Simulation summary

We ran harmonic transition-state theory on rev-vdW-DF2 on the reaction CH2CHCH* → CHCHCH* + H* on Si/Ti-terminated C54-TiSi2(131) (axes a < b < c) (remark: this method missed its lab check on barriers) and found that its log10 of the forward rate constant in s⁻¹ (200 °C) is 6.5, its log10 of the forward rate constant in s⁻¹ (300 °C) is 7.5, its log10 of the forward rate constant in s⁻¹ (400 °C) is 8.3 and its log10 of the backward rate constant in s⁻¹ (300 °C, per site at unit coverages) is 8.0.

When ruthenium (Ru) (space group Fm3̄m) (in tension along [210], other stresses relaxed) is calculated with RPBE (remark: past the first instability in r2SCAN), the true tensile stress (at 20% tensile strain) is 31.9 GPa.

When an O atom (bonded to 2 In and 1 Ga at 1.85 to 2.12 Å) in a-In–Ga–Zn–O with cation ratio In:Ga:Zn = 3:2:1 (defect-free, quenched sample 4) is calculated with r²SCAN (remark: such values missed their lab check; a learned potential made the glass), the quadrupole coupling C_Q of ¹⁷O is 5.66 MHz and the field-gradient asymmetry η is 0.46.

When palladium incorporated on the zirconium sublattice (Pd(Zr)) in monoclinic zirconia (charge -3, spin 1/2, about C1 symmetry, nucleus: Pd with 4 O at 2.09 to 2.26 Å, part of the defect and with the most spin) is calculated with r²SCAN on HSE06 geometries (remark: transition-metal guests' couplings missed their lab check; the orbital term is left out, and may be large), the isotropic ¹⁰⁵Pd hyperfine coupling a is 168 MHz and the axial ¹⁰⁵Pd hyperfine coupling b (A∥ = a + 2b) is 39.7 MHz.

When BaSnO3 (space group Pm-3m) (cubic perovskite structure, in tension along [111], other stresses relaxed) is calculated with RPBE, the true tensile stress (at 1% tensile strain) is 2.02 GPa, the true tensile stress (at 2.5% tensile strain) is 4.81 GPa, the true tensile stress (at 5% tensile strain) is 9.15 GPa, the true tensile stress (at 7.5% tensile strain) is 13.0 GPa and the true tensile stress (at 10% tensile strain) is 16.4 GPa.

We ran GGA-PBEsol on the band of the Ga-O stretch of OH bonded to Ga (3 modes per cell) at the reacting site after the step O-H* + SiMe3(NMe2) → O-SiMe3* + HNMe2 on GaAs(110), with one OH on each top Ga and one H on each top As (1.4 nm² cell) (remark: not checked against measurements; the product may have lower forms) and found that its infrared intensity (per cell, field normal to the surface) is 32 km/mol.

When Zn on B's site in TiB2 (space group P6/mmm) is calculated with PBEsol on r²SCAN geometries (remark: not checked against measurements; may not be converged with the cell's size), the solution energy (against bulk Zn and bulk B) is 4.11 eV.

We ran LAK on r²SCAN geometries on an H atom (of a hydroxyl; nearest O at 0.970 and 2.28 Å; its O has In at 2.16 Å (which has 6 O), In at 2.19 Å (6 O), In at 2.40 Å (4 O)) at interstitial H (charge -1; as a hydroxyl; nearest metals In at 2.5 Å, In at 2.5 Å, In at 2.6 Å, In at 2.8 Å and Ga at 3.0 Å) in amorphous In-Ga oxide (In:Ga = 1:1) (remark: such values missed their lab check, which had only other elements; a learned potential made the glass; metals trap two of the electrons, and in HSE06 such forms are almost never as stable as charge +1; includes a lasting rearrangement of the glass) and found that its quadrupole coupling C_Q of ²H is 0.290 MHz and its field-gradient asymmetry η is 0.01.

When a Zn atom (bonded to 4 O; 3.87 Å from the defect) at an O vacancy (charge +2; the missing O was bonded to 1 In, 1 Ga and 1 Zn; nearest metals Ga at 1.8 Å, Zn at 2.1 Å, In at 2.4 Å, Zn at 3.3 Å and In at 3.4 Å) in a-In–Ga–Zn–O with cation ratio In:Ga:Zn = 5:1:3 is calculated with r²SCAN (remark: such values missed their lab check; a learned potential made the glass), the quadrupole coupling C_Q of ⁶⁷Zn is -18.2 MHz and the field-gradient asymmetry η is 0.80.

When the magnesium-gallium pair (Mg(Si)–Ga(Si)) in 4H-silicon carbide (4H polytype, charge 0, spin 3/2, on the hexagonal site of Si and the quasi-cubic site of Si, about Cs symmetry, nucleus: Ga with 4 C at 1.99 Å, part of the defect, 1.99 Å from the atom with the most spin) is calculated with HSE (remark: the isotropic part lacks core polarization), the principal ⁶⁹Ga hyperfine value (smallest in size) is -27.4 MHz, the principal ⁶⁹Ga hyperfine value (middle in size) is -34.9 MHz and the principal ⁶⁹Ga hyperfine value (largest in size) is -36.5 MHz.

When a Ga atom (neighbours O at 1.77, 1.80 and 1.83 Å; nearest metal Ga at 3.09 Å; 1.73 Å from the defect) at an O vacancy (charge +1; the missing O was bonded to 2 Ga and 1 Zn; nearest metals Ga at 1.7 Å, Ga at 1.7 Å, Zn at 2.1 Å, Zn at 3.6 Å and Zn at 3.8 Å) in amorphous Ga-Zn-O with Ga:Zn = 2:1 is calculated with r²SCAN (remark: not checked against measurements; a learned potential made the glass; this method's Ga and In couplings were 30 to 70% too small in two measured radicals; the isotropic part lacks core polarization; this form is never the stable one in HSE06), the isotropic ⁶⁹Ga hyperfine coupling is 345 MHz, the principal ⁶⁹Ga hyperfine value (smallest in size) is 309 MHz, the principal ⁶⁹Ga hyperfine value (middle in size) is 312 MHz and the principal ⁶⁹Ga hyperfine value (largest in size) is 414 MHz.

When a hydrogen interstitial defect (Hᵢ) in sphalerite-type cadmium telluride (in the growth that favours it most, with chemical potentials relative to the elements of -0.71 eV for H) is calculated with r²SCAN+rVV10 with HSE06 band edges (remark: not checked against measurements), the formation energy with Fermi level at valence band top (charge +1) is 1.02 eV, the formation energy with Fermi level at valence band top (charge -1) is 3.38 eV and the formation energy with Fermi level in mid gap is 1.81 eV.

When the gas-phase addition MoO2Cl2 + SiCl(CH3)3 → MoO(Si(CH3)3(O))Cl3 is calculated with PBE0-D3(BJ)//ωB97X-D3(BJ) (remark: not checked against measurements), the reaction enthalpy at 298 K is -31.2 kJ/mol.

When an O atom (bonded to 2 In and 2 Zn; 3.35 Å from the defect) at an O vacancy (charge 0; the missing O was bonded to 4 In; nearest metals In at 2.0 Å, In at 2.0 Å, In at 2.5 Å, In at 2.6 Å and In at 3.3 Å) in amorphous In-Zn oxide (In:Zn = 2:1) is calculated with LAK on r²SCAN geometries (remark: such values missed their lab check; a learned potential made the glass; it may ionize in a larger cell; includes a lasting rearrangement of the glass), the quadrupole coupling C_Q of ¹⁷O is 2.15 MHz.

We ran HSE06-D3(BJ)//r²SCAN+rVV10 on the reaction AlMe2* → AlMe* + Me* (further dissociation; following AlMe3 → AlMe2* + Me*; the grafted Al is bonded to three O of the surface) on uncovered (0001) face of alpha-phase Al₂O₃ (1.37 nm² cell) (remark: not checked against measurements; other bonds change too) and found that its reaction energy is -0.43 eV.

We ran r²SCAN+rVV10//rev-vdW-DF2 on CH₃CHCHC(CH₃)O* → CH₃CCHC(CH₃)O* + H* on the Al-terminated Ni₂Al₃(101̄1) surface (remark: not checked against measurements) and found that its reaction energy (each species adsorbed separately) is 0.41 eV.

When a Zn atom (bonded to 4 O; 3.85 Å from the defect) at an O vacancy holding one H (charge +1; as H on metal; the missing O was bonded to 2 In and 1 Zn; nearest metals In at 2.0 Å, Zn at 2.1 Å, In at 2.1 Å, Zn at 2.9 Å and Ga at 3.6 Å) in a-In–Ga–Zn–O with cation ratio In:Ga:Zn = 2:1:2 is calculated with r²SCAN (remark: such values missed their lab check; a learned potential made the glass), the quadrupole coupling C_Q of ⁶⁷Zn is -18.3 MHz and the field-gradient asymmetry η is 0.40.

When gaseous Co(SiH3)(CO)4 (name: tetracarbonyl(silyl)cobalt) is calculated with binary-encounter-Bethe (BEB) theory on G0W0 levels//ωB97X-D3(BJ) (remark: not checked against measurements), the electron-impact ionization rate coefficient (Maxwellian electrons, kT = 2 eV) is 3.9e-16 m³/s, the electron-impact ionization rate coefficient (Maxwellian electrons, kT = 3 eV) is 3e-15 m³/s, the electron-impact ionization rate coefficient (Maxwellian electrons, kT = 5 eV) is 2e-14 m³/s and the electron-impact ionization rate coefficient (Maxwellian electrons, kT = 10 eV) is 1.1e-13 m³/s.

We ran RPBE on GB diffusion of Zr in the Σ5 (210)[001] symmetric tilt GB of fcc Rh (remark: the same calculation in r2SCAN missed its lab check) and found that its migration barrier of the pair of substitutional Zr and a vacancy on Rh sites (along [001]) is 1.90 eV, its migration barrier of the pair of substitutional Zr and a vacancy on Rh sites (along [1-20]) is 2.20 eV, its migration barrier of the Zr interstitial or interstitialcy (along [001]) is 1.63 eV and its migration barrier of the Zr interstitial or interstitialcy (along [1-20]) is 1.98 eV.

We ran r²SCAN on P42/nmc tetragonal HfO₂, Tb on 6.25% of cation sites, compensating O vacancies on 1.56% of O sites (stress-free, one quasi-random Hf30Tb2O63 cell) (remark: not checked against measurements; the tetragonal cell has distorted in this method) and found that its shortest edge of the pseudocubic cell is 5.097 Å, its middle edge of the pseudocubic cell is 5.103 Å and its longest edge of the pseudocubic cell is 5.212 Å.

We ran PBEsol ΔSCF on r²SCAN+rVV10 geometries on an F atom (bonded to W; F-W 1.83 Å) of intact adsorbed WF6 on AlN(0001) surface with three F atoms per four surface Al atoms (coverage 1.00 per nm²) (remark: its lab check passed, but had no case like this; the slab has an unscreened polarization field; the slab's own field lowers the top's lines by roughly 0.55 eV against the substrate's; a bond of the surface opens; less sure, as electrons probably drifted into a level that the hole pulls down) and found that its core-level F 1s binding energy (from the vacuum level of the adsorbate-free surface, calibrated to one measured line) is 692.74 eV.

When palladium incorporated on the titanium sublattice (Pd(Ti)) in Ti₂AlN (space group P6₃/mmc) is calculated with PBEsol on r²SCAN geometries (remark: not checked against measurements), the solution energy (against bulk Pd and bulk Ti) is 2.18 eV.

We ran r²SCAN-D4//ωB97X-D3(BJ) on the gas-phase dissociative electron attachment e⁻ + YH(OiPr)2 → YH(OiPr) + OiPr⁻ (remark: not checked against measurements) and found that its thermochemical threshold energy at 0 K is 3.09 eV.

When a 5-atom Mn cluster on bare Si(100), with buckled dimers (p(2×2)) (lowest form found, unreacted with the surface) is calculated with rev-vdW-DF2 (remark: the same calculation in r2SCAN+rVV10 missed its lab check; an atom lies within the surface; the flat form isn't level), the binding energy per atom against free atoms (positive if bound) is 3.11 eV.

We ran r²SCAN+rVV10 on a short-circuited TiN(111)/HfO₂(001)/TiN(111) capacitor with a polar Pca2_1 film and Ti-terminated electrodes (8 cation planes thick, rock-salt TiN strained to fit the film, abrupt single-domain model, polarization counted from cubic fluorite, with 1/2 O added for each outermost cation at its top interface, polarized toward the top interface, planes counted from the interface that the polarization points away from) (remark: not checked against measurements) and found that its density of states at the Fermi level in cation plane 7 is 0.038 per eV per cation and its density of states at the Fermi level in cation plane 8 is 0.20 per eV per cation.

We ran RPBE//rev-vdW-DF2 on Br loss from adsorbed CH₃Br to give CH₃* and Br* on β-Mo₂N(001) with Mo/N termination (remark: a structure isn't fully relaxed) and found that its activation barrier from the adsorbed reactant is 0.46 eV and its energy of the transition state relative to the gas-phase reactant is 0.24 eV.

When the reaction Se-Se + HF → Se-F + H-Se of one molecule with one Se-Se bond in non-crystalline As₂Se₃ (at one 2.37 Å bond picked as typical, with the attacked Se bonded to 1 Se and 1 As, and the leaving Se to 1 Se and 1 As at an angle of 90° to the bond) is calculated with PBE0-D3(BJ) on r²SCAN+rVV10 geometries (remark: the same calculation in r2SCAN+rVV10 missed its lab check on reaction energies; a learned potential made the glass), the reaction energy (from the free gas and the empty glass, negative if favourable) is 1.55 eV.

When gaseous GaH (name: gallium monohydride) is calculated with binary-encounter-Bethe (BEB) theory on G0W0 levels//ωB97X-D3(BJ) (remark: this method missed its lab check), the peak total electron-impact ionization cross section is 4.40 Å².

We ran rev-vdW-DF2 on adsorbed atomic Cl on Al/Ir-terminated, (110)-oriented IrAl predosed with I to a coverage of 3.9 × 10¹⁴ atoms/cm² (1.02 nm² cell) and found that its net Bader charge on the adsorbate is -0.65 e, its work function change on adsorption is 0.28 eV and its highest harmonic wavenumber of the adsorbate is 232 cm-1.

When a Ga atom (bonded to 4 O; 3.14 Å from the defect) at an O vacancy (charge 0; the missing O was bonded to 1 In and 2 Ga; nearest metals In at 1.7 Å, Ga at 1.8 Å, Ga at 2.8 Å, Ga at 3.1 Å and In at 3.3 Å) in amorphous In-Ga-O with In:Ga = 1:2 is calculated with r²SCAN (remark: such values missed their lab check; a learned potential made the glass; includes a lasting rearrangement of the glass), the quadrupole coupling C_Q of ⁷¹Ga is 13.3 MHz and the field-gradient asymmetry η is 0.54.

We ran r²SCAN on F migration by the interstitial mechanism in Os (space group P63/mmc) (at the highest saddle for diffusion in three dimensions, F next to 4 Os) and found that its shortest F-Os distance is 1.93 Å, its distance of F from the nearest ideal Os site is 1.58 Å and its length of F's hop is 1.58 Å.

When an O atom (neighbours Zn at 2.03 Å (which has 4 O), Zn at 2.03 Å (4 O), In at 2.12 Å (5 O), In at 2.21 Å (5 O)) in amorphous In-Zn oxide (In:Zn = 1:1) (defect-free, quenched sample 7, 1 eV broadening, energy scale calibrated to ZnO's measured peak) is calculated with r²SCAN with half a core hole (remark: not checked against measurements; a learned potential made the glass), the peak cross-section of the O K-edge absorption (1st of 3 peaks) is 0.93 Mb, the peak cross-section of the O K-edge absorption (2nd of 3 peaks) is 1.00 Mb and the peak cross-section of the O K-edge absorption (3rd of 3 peaks) is 0.48 Mb.